Within PET-MAD-S 1.6 (machine-learned potential), CsRbNa₂SeTe [P4mm, tetragonal] is found to have an excess enthalpy over a mechanical mixture of P4mm Rb₂Na₂SeTe and P4mm Cs₂Na₂SeTe of 0.973 meV atom⁻¹.